DFT results

| Crystal | Case | Theory | Remark | Result |
|---|---|---|---|---|
| initially bare cubic TaN(100), then modified (added Cl: 5.2 per nm²) | recoil ejection of Cl from the surface, kick along the outward normal to the Cl atom, which has 1 Cl-Ta bond to the surface and is outermost, 0.77 nm² cell at 0 K, one trajectory after a recoil of 4.47 eV | r2SCAN molecular dynamics | - | PE gain (t = 10.61 fs) 0.84 eV; PE gain (t = 23.85 fs) 2.04 eV; PE gain (t = 40.07 fs) 2.86 eV; PE gain (t = 59.72 fs) 3.35 eV; PE gain (t = 82.17 fs) 3.49 eV |
| initially bare TiN(100), then modified (N replaced by 2 O: 2.8 per nm²) | recoil ejection of TiO3 from the surface, kick along the outward normal to the group TiO3 as a whole with ligands that it shared with its neighbours, which has 3 Ti-N and 8 O-Ti bonds to the surface and whose Ti lies 1.64 Å below the highest atom, 0.71 nm² cell at 0 K, one trajectory after a recoil of 19.26 eV | r2SCAN molecular dynamics | - | PE gain (t = 98.7 fs) 15.30 eV; PE gain (t = 127.68 fs) 16.70 eV; PE gain (t = 161.36 fs) 16.66 eV |
| F-terminated Si(100)-(2×1) (one F per dimer atom) | one impact of a neutral 50 eV Ar atom, θ = 55°, impact parameters 1.84 Å to F at 1.5 Å above the top and 1.23 Å to F at 1.5 Å above the top, T = 0 K, depth z positive into the slab from the highest host atom, z < 0 above it | r2SCAN molecular dynamics | one trajectory, not a mean | PE gain (t = 0.8 fs) -0.02 eV; PE gain (t = 5 fs) 0.00 eV; PE gain (t = 9.2 fs) 0.11 eV; PE gain (t = 13.4 fs) 0.56 eV; PE gain (t = 17.6 fs) 1.66 eV; PE gain (t = 21.9 fs) 2.05 eV |
| initially clean Cu(111) with 6.1 H atoms added per nm² | recoil ejection of Cu from the surface, surface-normal outward recoil, E_r = 5.279 eV, Cu with 9 Cu-Cu / 2 Cu-H bonds to the surface, 0.94 Å below the topmost atom, lateral cell 0.66 nm², 0 K, one trajectory | r2SCAN molecular dynamics | - | PE gain (t = 13.99 fs) 0.28 eV; PE gain (t = 27.19 fs) 0.76 eV; PE gain (t = 40.39 fs) 1.46 eV; PE gain (t = 55.79 fs) 2.35 eV; PE gain (t = 73.39 fs) 3.29 eV; PE gain (t = 99.79 fs) 4.31 eV |
| H-capped Si0.5Ge0.5(100)-(2×1) surface (one H per dimer atom) to which 19.6 O per nm² have been added | recoil ejection of SiO from the surface, kick along the outward normal to the group SiO as a whole with ligands that it shared with its neighbours, which has 2 Si-O, 1 Si-Ge and 1 O-Si bonds to the surface and whose Si lies 4.75 Å below the highest atom, 1.22 nm² cell at 0 K, one trajectory after a recoil of 16.37 eV | r2SCAN molecular dynamics | may be off, as the trajectory didn't conserve energy well | PE gain (t = 6.51 fs) 2.83 eV; PE gain (t = 13.8 fs) 6.69 eV; PE gain (t = 22.59 fs) 9.31 eV; PE gain (t = 36.09 fs) 10.55 eV; PE gain (t = 54.09 fs) 11.16 eV; PE gain (t = 87.09 fs) 10.93 eV |
| initially clean Mo(110) with 7.2 H atoms added per nm² | recoil ejection of MoH from the surface, outward-normal kick to the whole MoH group incl. shared ligands, 10 Mo-Mo, 1 Mo-H and 2 H-Mo bonds to the surface, Mo 1.11 Å below the highest atom, 0.84 nm² cell, 0 K, single trajectory at 8.089 eV recoil | r2SCAN molecular dynamics | - | PE gain (t = 13.99 fs) 0.99 eV; PE gain (t = 27.19 fs) 2.08 eV; PE gain (t = 42.59 fs) 3.24 eV; PE gain (t = 60.13 fs) 4.48 eV; PE gain (t = 82.13 fs) 5.75 eV; PE gain (t = 110.73 fs) 6.75 eV |
| initially bare Al(111), then modified (added O: 3.6 per nm²) | recoil ejection of AlO from the surface, kick along the outward normal to the group AlO as a whole with ligands that it shared with its neighbours, which has 6 Al-Al, 1 Al-O and 2 O-Al bonds to the surface and whose Al lies 0.61 Å below the highest atom, 0.83 nm² cell at 0 K, one trajectory after a recoil of 12.33 eV | r2SCAN molecular dynamics | - | PE gain (t = 7.28 fs) 0.86 eV; PE gain (t = 14.6 fs) 2.09 eV; PE gain (t = 22.01 fs) 3.38 eV; PE gain (t = 31.16 fs) 4.82 eV; PE gain (t = 40.97 fs) 5.72 eV; PE gain (t = 51.33 fs) 6.38 eV |
| two-dimensional WSe2 monolayer | one impact of a neutral 25 eV Ar atom, at normal incidence, trajectory 0.51 Å from the outermost Se and 1.48 Å from W lying 1.7 Å below the top, 0 K substrate, depths referenced to the uppermost host atom, positive downward, negative above it | r2SCAN molecular dynamics | one trajectory, not a mean | PE gain (t = 42.4 fs) 11.21 eV; PE gain (t = 54.7 fs) 11.87 eV; PE gain (t = 66.8 fs) 7.60 eV; PE gain (t = 78.3 fs) 6.86 eV; PE gain (t = 89.5 fs) 8.13 eV; PE gain (t = 100.7 fs) 10.00 eV |
| hydroxylated m-HfO2(-111) (terminal OH: 2.3 nm⁻², bridging OH: 2.3 nm⁻²) with 3.1 nm⁻² Cl replacing OH | recoil ejection of Hf from the surface, out-of-plane outward kick to Hf, recoil energy 20.13 eV, surface bonds 5 Hf-O and 2 Hf-Cl, 1.83 Å below the highest atom, 1.31 nm² cell, T 0 K, one MD run | r2SCAN molecular dynamics | - | PE gain (t = 167.8 fs) 12.59 eV; PE gain (t = 215.8 fs) 14.37 eV; PE gain (t = 253.3 fs) 13.28 eV; PE gain (t = 292.3 fs) 13.71 eV |
| α-cristobalite SiO2(101) with 4.9 Si–H groups/nm² | one impact of a neutral 25 eV Ar atom, perpendicular impact on a slab at 0 K, lateral offsets of 0.66 Å from H lying 0.8 Å above the uppermost host atom and 1.16 Å from Si lying 0.5 Å below it, depth positive below that atom | r2SCAN molecular dynamics | the total energy wasn't well conserved; one trajectory, not a mean | PE gain (t = 218.8 fs) 13.82 eV; PE gain (t = 542.8 fs) 9.05 eV |
| bare amorphous InGaZnO4 | one impact of a neutral 35 eV Ar atom, incident along the normal, on a line that passes 0.86 Å from O 2.0 Å below the top and 1.02 Å from Zn 2.0 Å below the top, slab at 0 K, depths below the host's highest atom, negative above it | r2SCAN molecular dynamics | one trajectory, not a mean; a learned potential made the glass | PE gain (t = 34.2 fs) 13.54 eV; PE gain (t = 54.8 fs) 12.28 eV; PE gain (t = 112 fs) 21.13 eV; PE gain (t = 144.1 fs) 19.58 eV; PE gain (t = 174.1 fs) 18.39 eV; PE gain (t = 232.9 fs) 16.04 eV |